Computed values

hydroxylated α-cristobalite SiO2(101) (single silanols, 4.9 OH/nm²), band of the symmetric Si-C stretch of CH3 bonded to Si (mixed with the symmetric Si-O stretch of O bonded to two Si; one mode per cell) at the reacting site before the step O-SiMe3* + Si2Cl6 → O-Si(SiCl3)Cl2* + SiMe3Cl (earlier: SiMe3(NMe2) binds at O-H and loses NMe2 as HNMe2; SiCl3 = trichlorosilyl), 1.6 nm² cell; r²SCAN+rVV10 (remark: not checked against measurements; less sure, as it couples to atoms that were held); integrated IR absorption intensity per cell, polarised along the surface normal 5.7 km/mol